[r2SCAN+rVV10] parallel two-layer GaSe with the top layer sliding from BccB to CaaC over an AbbA bottom layer, under a vertical pressure of 4 GPa, sites lettered from the bottom, anions in capitals (remark: not checked against measurements): monolayer 2D elastic constant C12 = 20.4 N/m